Calculated properties

* amorphous In-Ga oxide (In:Ga = 1:1), In atom (bonded to 5 O at 2.06 to 2.27 Å), defect-free, quenched sample 4: r²SCAN with semicore states (remark: such values missed their lab check, which had only other elements; a learned potential made the glass; the sign means little, as η is near 1) ¹¹⁵In C_Q -141 MHz
* an interstitial N2 molecule in amorphous In-Zn oxide (In:Zn = 5:1), at a site beside a void where it rests at charge 0 as an N2 molecule, with N bonded to In at 2.53 Å, and N bonded to no metal, Fermi level at the conduction band minimum, against N2 gas: HISS (remark: a learned potential made the glass; not checked against measurements; without dispersion; one site in one model) ΔEf (charge 0) 1.09 eV
* N_O defect in a-In-Ga-Zn-O with a cation ratio of In:Ga:Zn = 4:1:1: HSE06 (relaxed in HSE06) (remark: a learned potential made the glass; not checked against measurements, and a related check on crystals missed) site-to-site variation (standard deviation) of the 0/-1 defect level 0.37 eV, standard deviation over sites of the (0/-1) transition level above the valence band maximum 0.35 eV
* O-doped wurtzite AlN with O on 6.25% of anion sites and charge-compensating vacancies on 2.08% of cation sites, -2% biaxially strained (0001) film, modeled with a cell of Al47N45O3: r²SCAN+rVV10 V/N_cation 20.10 Å^3, c/a lattice parameter ratio 1.649, ū (cell-averaged internal parameter) 0.3768, σ∥ (mean in-plane stress, tensile positive) -10.1 GPa
* wurtzite-structure AlN containing 16.7 at.% indium and 16.7 at.% gadolinium relative to total cations, unstressed, disorder represented by a single Al32In8Gd8N48 quasirandom cell: r²SCAN+rVV10 (remark: this method missed its lab check) basal-plane high-frequency permittivity ε∞,11, 3 ∥ c 5.24, high-frequency dielectric constant parallel to the c axis 5.38
* second transition state in the aqueous oxidation of the Ge-Si bond of Ge(SiH3)2(OH)-SiH3 (a cluster model of SiGe) by H2O2, 3 further explicit waters, etchant at 1 mol/L, multistep oxidation; at this point: Ge-Si breaks: B3LYP-D4/C-PCM length of the Ge–Si bond to the leaving group 2.623 Å, imaginary frequency magnitude 154 cm^-1
* dissociation of adsorbed MoOI into adsorbed MoI and O on Mo(110): r²SCAN+rVV10//rev-vdW-DF2 (remark: the same calculation in rev-vdW-DF2 missed its lab check) energy barrier for the surface reaction from the adsorbed initial state 0.40 eV
* aqueous half-reaction [MoO3F2(H2O)]²⁻ + e⁻ ⇌ [MoO2F2(OH)2]³⁻: ωB97M-V/SMD//B3LYP-D4 with no outer waters and a literature proton hydration energy (remark: this method missed its lab check; the method's mean absolute error on like measurements is 0.49 V) standard redox potential (vs. SHE) -1.26 V
* wurtzite AlN with La on 33.3% of the cation sites, (0001) film at +1% biaxial strain, one quasi-random Al32La16N48 cell, single domain: r²SCAN (remark: not checked against measurements) e33 1.19 C m⁻², e31 -0.75 C m⁻², e15 -0.70 C m⁻², effective e31 of a clamped film -1.26 C m⁻²
* hexagonal V2AlC [#194], substitutional Co on the Al site (Co_Al): r²SCAN (remark: not checked against measurements) heat of solution of cobalt (references: bulk Co and bulk Al) 1.08 eV
* RhCl(CO)2* → Rh(CO)2* + Cl* on Rh(111) precovered with 9.9 O/nm², cell cross-section 1.01 nm^2: harmonic transition-state theory on optB88-vdW//rev-vdW-DF2 (remark: the same calculation in rev-vdW-DF2 missed its lab check on clean surfaces' barriers; the layer rearranges into a higher form than its reference, and a lower one may exist; the search may have missed a lower arrangement of the layer) lg(k_fwd/s⁻¹) at 200 °C 5.6, lg(k_fwd/s⁻¹) at 300 °C 6.9, lg(k_fwd/s⁻¹) at 400 °C 7.8, common logarithm of the rate constant of the back reaction in s⁻¹ per site, at 300 °C and unit coverages 10.9, log10 of the reactive sticking coefficient at 300 °C, neglecting site blocking by the layer 0.0
* Ge(001) with an overlayer of GeO2, O atom (bonded to 2 Ge at 1.77 Å with an angle of 125°; 5.0 Å into the amorphous GeO2 from the interface) in a stack: PBEsol ΔSCF on HSE06 geometries (remark: atoms' shifts narrowly missed their lab check; one small model of the interface; a final state kept from drawing electrons into an empty level) ΔEB(O 1s) referenced to the average line position inside the a-GeO2 layer 0.00 eV, O 1s BE shift due to initial-state effects, relative to the average BE inside the a-GeO2 layer 0.11 eV, O 1s binding-energy shift due to final-state effects (reference: average line inside the amorphous GeO2 film) -0.11 eV
* dissociation of adsorbed IrI3 into adsorbed IrI2 and I on Ir(111): optB88-vdW//rev-vdW-DF2 (remark: the same calculation in rev-vdW-DF2 missed its lab check) energy barrier for the surface reaction from the adsorbed initial state 0.28 eV
* NH2/NH-terminated β-Si3N4(0001) (6.0 NH2 nm⁻², 6.0 NH nm⁻²), reaction N-H* + AlMe3 → N-AlMe2* + CH4 (first ligand exchange), periodic surface cell, 1.50 nm²: transition-state theory on RPBE//r²SCAN+rVV10 (remark: r2SCAN+rVV10 missed its lab check on barriers) log₁₀ of the first-order rate constant for reaction from the adsorbed state, in s⁻¹, at 400 °C 4.9
* aqueous cleavage of the Si-H bond of Si(OSiH3)3-H (a cluster model of silicon's native oxide) by water (helped by NH3), associative attack at 1 molar etchant, with 3 more water molecules included explicitly: LC-ωPBE-D3(BJ)/SMD//B3LYP-D4 (remark: this method missed its lab check) Gibbs free energy of the reactant complex relative to the separated reactants at 25 °C 37.7 kJ mol⁻¹, relative Gibbs energy of TS1 (Si-O bond forming and H transfer, 25 °C, separated reactants taken as zero) 54.0 kJ mol⁻¹, ΔG(separated reactants → intermediate adduct) at 25 °C 38.0 kJ mol⁻¹, Gibbs energy change from the separated reactants to transition state 2 (Si–H bond scission accompanied by hydrogen transfer) at 25 °C 82.2 kJ mol⁻¹, Gibbs energy ΔG of the post-reactive complex relative to the reactants at infinite separation (25 °C) -60.1 kJ mol⁻¹
* hydroxylated m-ZrO2(-111) with 4.5 bridging OH/nm², reaction HfCpCl3 → Hf(C5H5)Cl2* + Cl* (HfCpCl3 = trichloro(cyclopentadienyl)hafnium), simulation cell cross-section 1.33 nm²: optB88-vdW//r²SCAN+rVV10 (remark: not checked against measurements) reaction energy before product desorption, relative to the separated reactants -2.90 eV
* (0001) surface of LaF3, reaction La(C2H5)2* + F* + C2H6(g) → La(C2H5)3* + HF(g) at a top La atom (originally bonded to 9 F), 1.33 nm^2 surface supercell: HSE06-D3(BJ)//r²SCAN+rVV10 (remark: not checked against measurements; a state may be metastable) ligand uptake energy (negative = exothermic) 4.18 eV
* elementary step CHCHCCHO* + O* → CHCHCCO* + OH* on Ru(10-15): optB88-vdW//rev-vdW-DF2 (remark: not checked against measurements) reaction energy with each species adsorbed separately 0.39 eV
* the transition state of the gas-phase abstraction MoO2Cl2 + CH3 → MoO2Cl + CH3Cl, doublet path: ωB97X-D3(BJ) imaginary frequency magnitude 671 cm^-1, internuclear distance R(Mo–C) of the additional bond between the two reactant fragments 3.62 Å, Mayer bond order of the additional Mo–C bond between the two reactants 0.17, Hirshfeld group charge Q of the atoms originating from the first reactant -0.13 e, sum of atomic spin populations over the first reactant 0.46
* reaction Ni(dmap)* → Ni* + dmap* on Si-terminated NiSi2(111), dmap: 1-dimethylamino-2-propoxide: harmonic transition-state theory on RPBE//rev-vdW-DF2 (remark: no saddle was found on the path) lg(k_fwd/s⁻¹) at 200 °C 10.8, lg(k_fwd/s⁻¹) at 300 °C 11.3, lg(k_fwd/s⁻¹) at 400 °C 11.6, common logarithm of the rate constant of the back reaction in s⁻¹ per site, at 300 °C and unit coverages 13.1
* wurtzite AlN, pair made of substitutional C on the N site and substitutional Ge on the Al site (CN–GeAl), lowest-energy configuration for each charge state: DD-r²SCAN (remark: not checked against measurements) lowest eigenvalue of the elastic dipole tensor in charge state +1, with the Fermi level at the VBM (positive for lattice expansion) 2.9 eV, second-largest principal value of the elastic dipole tensor Pij at q = +1 with the Fermi level at the valence band edge (positive sign for expansion) 4.0 eV, P_max(q = +1, EF = E_VBM), largest eigenvalue of the elastic dipole tensor (positive = expansion) 9.6 eV
* Si(111), with one F on each top Si atom, recoil ejection of F from the surface, kick along the outward normal to the F atom, which has 1 F-Si bond to the surface and is outermost, 1.15 nm² cell at 0 K: RPBE on r²SCAN geometries (remark: the same calculation in r2SCAN missed its lab check on differences between elements' cohesive energies) unrelaxed removal energy of neutral F (all atoms fixed) 5.50 eV
* gas-phase dissociative electron attachment e⁻ + Ga(OiPr)2 → Ga(OiPr) + OiPr⁻: r²SCAN-D4//ωB97X-D3(BJ) (remark: not checked against measurements) thermochemical threshold Eth(0 K) 0.01 eV
* bixbyite In2O3, O self-interstitial (O_i), spin magnetic moments of 1 and 0 μB in charge states +1 and 0, respectively: HSE06 generalised configuration coordinate offset ΔQ between the +1 and 0 charge states 2.94 amu^½ Å, largest atom displacement on changing charge state, +1/0 0.27 Å
* dissociation of adsorbed AlH into adsorbed Al and H on W(110): rev-vdW-DF2 (remark: this method puts whole depositions too far uphill) reaction energy with each species adsorbed separately -0.34 eV
* the gas-phase reaction VF4 + NH3 → VF3(NH2) + HF: r²SCAN-D4//PBE0-D3(BJ) (remark: not checked against measurements) ΔH(298 K) of reaction 49.2 kJ mol⁻¹
* [Ga(C3H7NO2)(OH)(H2O)4]²⁺(aq), octahedral, singlet, ligand bound by 1 carboxyl O, protonated at amine N; ligand, in any protonation state: β-alaninate: B3LYP-D4/C-PCM with 12 explicit outer waters average Ga–O(carboxyl) bond length 2.027 Å, average Ga–O distance to the hydroxo ligands 1.908 Å, average Ga–OH₂ bond length 2.031 Å, number of hydrogen bonds accepted from the solute by outer-shell water molecules 10, nHB accepted from outer-shell waters 4
* gas-phase dissociative attachment (e + AlF(OH)2 → OH⁻ + AlF(OH)): PBE0-D3(BJ)//ωB97X-D3(BJ) (remark: not checked against measurements) thermochemical threshold Eth(0 K) 3.66 eV
* α-Al2O3, substitutional vanadium on the Al site: r²SCAN number of unpaired electrons (q = +2) 0.0, number of unpaired electrons (q = +1) 1, number of unpaired electrons (q = 0) 2, number of unpaired electrons (q = -1) 3, on-site magnetic moment of V in the +1 charge state, integrated over the PAW sphere 0.97 Bohr magnetons, on-site magnetic moment of V in the 0 charge state, integrated over the PAW sphere 1.83 Bohr magnetons
* adsorbed H atom on the bare (110) surface of NiAl, θ = 1.08 nm⁻²: rev-vdW-DF2 (remark: the same calculation in r2SCAN+rVV10 missed its lab check) adsorbate binding energy Eb (more negative = stronger binding) -2.73 eV, adsorption energy referenced to half a gas-phase H2 molecule -0.30 eV
* layered hexagonal phase of AlN with an indium cation fraction of 33.3%, constrained to stay flat, pinned to the wurtzite polymorph's (0001) surface mesh, biaxial in-plane strain of +2%, cation disorder from a single Al32In16N48 SQS: HSE06 on r²SCAN+rVV10 geometries (remark: this method missed its lab check) calculated band gap (counting any defect levels) 2.82 eV
* hexagonal NbSi2 [#180], substitutional Ni on the Si site (NiSi): PBEsol + defect scattering theory (remark: not checked against measurements) average residual resistivity per at.% over crystal directions, dilute limit 49.0 μΩ cm per at.%